Simulation summary

orthorhombic GaAl3PAs3 (space group Amm2), -3% (001) biaxial strain / r2SCAN / E_strained − E_unstrained: 16.96 meV/atom / average of the two in-plane principal stresses (tension taken as positive): -4.185 GPa